Computed values

With PBEsol, we obtain for Hg on the Li site in rhombohedral sodium lithium niobium oxide (NaLiNb₂O₆) (R3) (1/4 substitution) (remark: doubtful: a missing or small moment may come from starting with too little spin, or none) a net spin magnetic moment per cell of 0.000 μ_B and a largest on-site spin moment of 0.000 μ_B.